crystal, space group, functional, volume [Å³/atom]
Ti2Ge, #129, r²SCAN, 16.2